DFT results

Ru(0001) (clean surface), RuO4 adsorbed on a full inhibitor layer of HCOOH (bound by HCOOH → CHO2* + ½ H2; 7.6 per nm²), lateral cell area: 1.57 nm²
functional: optB88-vdW//r2SCAN+rVV10
remark: not checked against measurements
adsorption energy for molecular (undissociated) adsorption, negative if favorable: -1.23 eV

low quartz (SiO2), N_{O} defect, total magnetic moment 2 μB for q = +1 and 1 μB for q = 0
functional: DFT-r2SCAN
remark: such energies were too low in their lab check
photon energy of vertical emission on electron capture at charge +1, if radiative: 4.66 eV
vertical optical ionization energy, hole to the valence band, initial charge state +1: 1.94 eV

GaN (P63mc) with Te on 2.08% of the N sites (9.2×10²⁰ cm⁻³), periodic array of neutral dopants, at the undoped r2SCAN lattice, no spin-orbit coupling
functional: TASK on r2SCAN geometries
remark: the same calculation in HSE06 missed its lab check
E_F − E_VBM: 3.944 eV
absorption-edge blueshift: 1.123 eV
optical m* for n-type carriers: 0.418 m_0
unscreened plasma frequency: 1.74 eV

reaction Mo(CH3NCH2)(N(CH3)2)* → Mo(N(CH3)2)* + CH3NCH2* on Si-terminated Mo3Si(110)
functional: harmonic transition-state theory on r2SCAN+rVV10//rev-vdW-DF2
remark: the same calculation in rev-vdW-DF2 missed its lab check on barriers
log10 k_f(200 °C) in s⁻¹: 1.5
log10 k_f(300 °C) in s⁻¹: 3.7
log10 k_f(400 °C) in s⁻¹: 5.3
log10 of the reverse rate constant in s⁻¹ at 300 °C, per site at unit coverages: 9.0

loss of one H atom from adsorbed BHCl to the Mo(110) surface, leaving BCl* and H*
functional: rev-vdW-DF2
remark: this method missed its lab check
E_TS − E_IS, with the adsorbed reactant as initial state: 0.23 eV

ZnGaInO4 (space group P2/m, No. 10), O_{i} defect, cation-ordered structure, total magnetic moment 1 μB for q = -1 and 0 μB for q = -2
functional: DD-r2SCAN
remark: one charge is never the lowest (negative U); such values missed their lab check
emission linewidth at 0 K for hole capture by the -2 charge state: 0.41 eV

(010) YF3, reaction Y(CH3)2* + F* + CH4(g) → Y(CH3)3* + HF(g) at a top Y atom (originally bonded to 8 F), lateral cell area of 1.66 nm²
functional: ωB97M-V//r2SCAN+rVV10
remark: not checked against measurements
ligand uptake energy (negative = exothermic): 3.82 eV

vapor-phase conversion of Al(CH3)2Cl and Zn(C2H5)2 into Al(C2H5)(CH3)2 and Zn(C2H5)Cl by exchange of ligands
functional: ωB97X-D3(BJ)
ΔS_rxn at 298 K and 1 bar: -0.2 J/(mol K)
zero-point energy difference (products minus reactants): -0.6 kJ mol⁻¹